First-principles data

With RPBE//r²SCAN+rVV10, we obtain for the etch step O3(g) → O (on 1 S) + O2 (near the surface, with no covalent bond to it) (O3 breaking its O-O bond) on 1L WS2 (in-plane supercell area: 1.39 nm2) (remark: not checked against measurements; a spin crossing wasn't calculated; its electronic state is in doubt) an E_a,rev of 2.40 eV.

Calculations on the reaction O-H* + P(NMe2)3 → O-P(NMe2)2* + HNMe2 (first ligand exchange) on α-cristobalite SiO2(101) with 4.9 Q3 silanols (single Si-OH) per nm² (1.63 nm² simulation cell) with RPBE//r²SCAN+rVV10 (remark: r2SCAN+rVV10 missed its lab check on barriers) yield a reverse barrier (largest rise from a minimum to a saddle) of 1.73 eV.